We ran r²SCAN on a (1 2 2) slab of orthorhombic V12CrSi3 in Pmmm and found that its E_surf is 2.6 J m⁻².

When orthorhombic Zr3BeO in Cmcm is calculated with r²SCAN, the 300 K resistivity of 8-nm-wide square nanowires from r2SCAN, corrected for spin-orbit interaction where applicable is 45.6 uOhm cm, the Drude relaxation time at 300 K (r2SCAN, with any spin-orbit correction) is 6.4 fs, the electrical resistivity due to phonon scattering at 77 K in the Ziman approximation, using r2SCAN with any correction for spin-orbit interaction is 8.16 uOhm cm, the r2SCAN plasma energy including any spin-orbit correction is 3.53 eV, the relative increase in electron-phonon resistivity with temperature at 300 K in r²SCAN (spin-orbit correction included, if any) is 0.386 % per K and the resistivity anisotropy ρ_max/ρ_min (r2SCAN, with any spin-orbit correction) is 4.13.

When a (0 0 1) slab of tetragonal Pt8Ga2As in P4/mmm is calculated with r²SCAN, the E_vac − E_F is 5.4 eV.

When AuCrO4 in P-1 is calculated with r2SCAN+U, the volume is 11 Å^3/atom.

When monoclinic NiMnIn2O6 in P2_1/c is calculated with r2SCAN+rVV10 with independent particles and HSE06's gap, where absorption reaches 1 per μm (remark: by direct transitions alone, 0.12 eV above the indirect gap), the photon energy at α = 1 × 10⁴ cm⁻¹ is 3.27 eV.

We ran r2SCAN+U on monoclinic CaTiF5 in C2/c and found that its crystal density is 2.90 g/cc and its energy relative to competing phases is 0 meV atom⁻¹.

We ran Boltzmann equation in r2SCAN, with Sb's mass set to 74.9 on hexagonal Ca3SbBO3 in P6_3/mmc (temperature: 300, mass of: Sb, mass: 74.9) and found that its average lattice thermal conductivity at 300 K (BTE, r2SCAN) with the atomic mass of one element changed is 2.72 W/m-K, its phonon thermal conductivity κ_ph in the highest-κ direction at 300 K, from the Boltzmann equation with r2SCAN and a modified mass for one element is 2.91 W/m-K, its lattice thermal conductivity along the least conductive direction at 300 K (BTE, r2SCAN, one element's atomic mass modified) is 2.62 W/m-K, its lattice thermal conductivity anisotropy κ_max/κ_min at 300 K with one element's mass changed (BTE, r2SCAN) is 1.11, its direction-averaged κ_L at 300 K without isotope scattering (r2SCAN phonon BTE, modified atomic mass for one element) is 2.76 W/m-K and its mean relative phonon linewidth at 300 K (BTE, r2SCAN, one element's mass changed) is 4.07 %.

When Nb2SnC MAX phase in P63/mmc is calculated with Eliashberg theory (on r2SCAN's linear response, with PBEsol's spin-orbit correction), the product λ⟨ω²⟩ of EPC constant and mean square phonon frequency in r2SCAN, with any SOC correction is 533 meV² and the logarithmic average phonon frequency ω_log is 22.6 meV.